We ran HISS + one-dimensional multiphonon theory with HSE06 coupling on the oxygen self-interstitial in corundum (Al2O3) (M_tot = 0 μ_B at q = 0, M_tot = 1 μ_B at q = -1) (remark: one charge is never the lowest (negative U); other routes probably dominate; such values missed their lab check badly, and real capture can be far faster) and found that its direct multiphonon hole capture cross-section at 300 K, charge state -1 is 1.9e-19 cm².

We ran ωB97X-D3(BJ) on gaseous Pd(allyl)2 (name: bis(allyl)palladium) and found that its distance from the Pd centre to the nearest ligand C atom is 2.132 angstrom, its longest centre–ligand distance r_max(Pd–C) is 2.164 angstrom and its allyl-Pd-allyl angle is 180 degrees.

We ran rev-vdW-DF2 on r²SCAN+rVV10 geometries on the reaction Si-O + HCl → Si-Cl + H-O of one molecule with one Si-O bond in amorphous organosilicate dielectric (SiCOH) averaging 0.67 methyl groups per silicon atom (simulated as Si27C18O45H54) (attack on Si bonded to 3 O and 1 C, cleaving one 1.63 Å bond to O that bridges 2 Si at 140°, site chosen for low TS energy) (remark: not checked against measurements; the glass is a bond-switching model) and found that its energy of the molecular precursor state relative to the gas-phase molecule plus the empty glass is -0.33 eV.

We ran hybrid DFT (HSE06) on migration of the zinc interstitial in Si (path: the lowest for long-range travel, charge +2) and found that its activation barrier for hopping is 0.42 eV.

We ran optB88-vdW//rev-vdW-DF2 on CHCHCHC(CH)CHC* + O* -> CCHCHC(CH)CHC* + OH* on Ru (0001) (remark: the same calculation in rev-vdW-DF2 missed its lab check) and found that its activation energy E_a (reference: reactants adsorbed separately) is 1.59 eV.

When a C atom (bonded to 3 H and Al; one of 2 alike) of intact adsorbed AlHMe2 on clean Cu(111) surface (coverage = 1.14/nm2) is calculated with r²SCAN+rVV10, the d_min(C–H) is 1.09 angstrom, the longest C–H bond length is 1.10 angstrom, the C-Al bond distance is 1.97 angstrom and the height h above the top non-H atom of the adsorbate-free slab is 3.1 angstrom.

We ran PBEsol + Boltzmann transport with a constant relaxation time on B2 CaHg (r2SCAN-relaxed structure) (remark: the same calculation in r2SCAN missed its lab check on Hall coefficients for a constant mean free path; the mean Hall coefficient's sign depends on the scattering that is assumed) and found that its ordinary R_H at 295 K (low-field limit, negative if electron-like) is -0.001 ×10⁻¹⁰ m³/C.

When PH3 adsorbed on bare AlN(10-10) (coverage 1.08 per nm², intact) is calculated with HSE06-D3//r²SCAN+rVV10 (remark: not checked against measurements), the binding energy to the surface (negative if bound) is -1.27 eV.

We ran ωB97M-V/SMD//B3LYP-D4 on TS3 (Ga(OH)2(H2O)-PH2 + HF, Ga–P cleavage path, GaP cluster model, aq.) (2 further explicit waters, etchant at 1 mol/L, a path on which the metal first binds the new group; at this point: Ga-P breaks) and found that its Wiberg bond index (WBI) for the Ga-P bond to the departing group is 0.23, its intrinsic atomic orbital partial charge on the central gallium atom is 1.34 e and its IAO partial charge of the leaving phosphorus atom is 0.13 e.

We ran RPBE + dilute-defect thermodynamics on silicon on the titanium site in TiSi2 [Fddd, No. 70] (a < b < c axis setting) (remark: not checked against measurements) and found that its effective defect formation energy in the stoichiometric compound at low temperature is 2.78 eV.

We ran r²SCAN + Landauer transport on a junction of two Si-terminated CaF2-type NiSi2(111) electrodes separated by a layer of F with an areal density of 8 atoms nm⁻² (listed from the bottom up, close-packed rows parallel, the two leads twinned) (remark: this method missed its lab check on sharp joins of pure metals; an idealized interface; a lower structure may exist) and found that its area-normalized resistance is 12.7 fΩ m², its mean probability of electron backscattering at the interface is 87.9 % and its area-normalised Landauer conductance, G/A is 0.06931 ×10¹⁵ S/m².

When the gas-phase dissociative ionization e⁻ + WOF4(OMe2) → WOF4 + Me2O⁺ + 2 e⁻ is calculated with B2GP-PLYP-D3(BJ)//ωB97X-D3(BJ) (remark: not checked against measurements), the thermochemical threshold at 0 K is 10.80 eV.

We ran r²SCAN+rVV10 on Hf0.5Zr0.5O2:Ga (12.5 cat%) in the monoclinic P21/c phase with compensating V_O on 3.12% of sites (epitaxial constraint: polar phase (001), biaxial strain -2%, orientation of lowest energy for this phase, 1 SQS, Hf14Zr14Ga4O62) (remark: not checked against measurements) and found that its shortest cell edge in the pseudocubic setting is 4.915 angstrom, its intermediate pseudocubic lattice parameter is 5.146 angstrom and its longest edge of the pseudocubic cell is 5.343 angstrom.

We ran DD-r²SCAN on palladium on the silicon site in 4H-SiC (Si_h site, net magnetic moment 3 μB when the charge is -1 and 2 μB when it is -2) (remark: such values missed their lab check) and found that its vertical emission energy for radiative electron capture at charge state -1 is 0.50 eV, its vertical photoionisation energy for electron release from charge state -2 is 1.03 eV, its vertical photoluminescence energy for hole capture at charge -2 is 2.47 eV and its vertical photoionisation energy for hole release from charge state -1 is 3.00 eV.

We ran CCSD(T)//PBE0-D3(BJ) on the gas-phase reaction AsH2(NEt2) → AsH2(NHEt) + C2H4 (remark: not checked against measurements) and found that its reaction enthalpy change, ΔH_rxn (298 K) is 70.8 kJ mol⁻¹.

When an O atom (neighbours Zn at 1.89 Å (which has 3 O), Ga at 1.93 Å (4 O), Zn at 2.02 Å (4 O), Zn at 2.31 Å (5 O); 2.36 Å from the defect) at an O vacancy (charge +1; the missing O was bonded to 1 Ga and 2 Zn; nearest metals Ga at 1.8 Å, Zn at 2.1 Å, Zn at 2.3 Å, Zn at 3.2 Å and Ga at 3.4 Å) in amorphous ternary oxide containing gallium and zinc in a mole ratio of 1 to 2 is calculated with DFT (r2SCAN) (remark: not checked against measurements; a learned potential made the glass; it may ionize in a larger cell; this form is never the stable one in HSE06), the A_iso(¹⁷O) is -114 MHz, the principal ¹⁷O hyperfine coupling constant of smallest magnitude is -104 MHz, the intermediate-magnitude principal value of the ¹⁷O hyperfine tensor is -104 MHz and the oxygen-17 principal hyperfine parameter A of largest magnitude is -135 MHz.